Within r2SCAN meta-GGA, InAlSb2 (space group P3m1) (+4.5% biaxial strain in the (11-20) plane) is found to have an average volume per atom of 34.4 A^3/atom.